Calculated properties

PET-MAD-S 1.6 (machine-learned potential) run on monoclinic ordered In0.75Ga0.25N (Pm) (remark: without LO-TO splitting) finished: top zone-centre optical mode = 623 cm⁻¹
PET-OMat-S (machine-learned potential) run on rhombohedral CoBi2GeO6 (R3), -0.75% (0001) biaxial strain finished: cell volume per atom = 13 A^3/atom
PBEsol run on cubic Pb2SrIrO6 (Fm-3m), under an applied pressure of 9 GPa finished: cell volume per atom = 14 A^3/atom
WC run on cubic ordered Sc0.75In0.25N (Pm-3m), -0.8% (001) biaxial strain finished: computed E_gap = 0.3 eV
revPBE run on tetragonal ordered Mg0.5Cd0.5Te (P-4m2) finished: cell volume per atom = 37 A^3/atom
LDA run on cubic manganese nickel nitride (Pm-3m), +1.5% strain along the [001] axis, no transverse cell relaxation finished: magnetic moment = 1.2 Bohr magnetons per atom
r2SCAN+D3(BJ)-ATM run on monoclinic Ga4ScAlN6 (Cm), -3.6% strain along the [001] axis, no transverse cell relaxation finished: computed E_gap = 3.1 eV
PBEsol run on titanium nitride finished: elastic stiffness constant C44 = 168.2 GPa, Poisson's ratio ν_H in the Hill approximation = 0.232, polycrystalline P-wave velocity = 10.17 km s⁻¹, isotropic aggregate V_S = 6.010 km s⁻¹, Debye temperature from elastic wave velocities = 941.6 K [experiment: C44 170 GPa (cubic), Poisson's ratio 0.25, longitudinal speed of sound 9.4 km/s (Brillouin scattering), transverse speed of sound 5.72 km/s (Brillouin scattering), Debye temperature 636 K (B1, calorimetric, computed per mole of metal atoms, not per mole of all atoms, low-temperature specific heat)]
r2SCAN run on In2TeS (R-3m) finished: enthalpy of formation = -0.4 eV atom⁻¹
PBEsol run on InGaPAs (P3m1), -3% uniaxial strain along [0001], other dimensions held (remark: doubtful: the gap is so narrow that the bands may be inverted) finished: electron effective mass = 0.09 m_e
HSE06@PBE run on orthorhombic Al3PN2 (Cmc2_1) finished: computed minimum direct energy gap = 3.551 eV
PBE run on orthorhombic ordered Cu3Sn0.5Ge0.5 (Pmm2), +2% [001] uniaxial strain finished: computed E_gap = 0.0 eV